Simulation summary

| formula | case | method | remark | shortest B–Si interatomic distance [angstrom] | shortest B–Co interatomic distance [angstrom] | Bader charge on the boron solute [e] | extra boundary-normal displacement of the grains compared with the clean boundary (positive = expansion) [angstrom] |
|---|---|---|---|---|---|---|---|
| interstitial B at the Σ5 (310)[001] symmetric tilt grain boundary in fluorite CoSi2 | 1.12 solute atoms per nm² | r2SCAN | a lower structure may exist | 2.04 | 2.12 | -1.61 | 0.03 |